Bi2O2S (space group Pnnm) by PBEsol, with HSE06's band energies => ambipolar mobility μa 33 cm²/(V s)